Simulation summary

According to r²SCAN, trigonal Nb₃N₄ (P3̄1m) has an atomic volume of 11.6 Å^3/atom.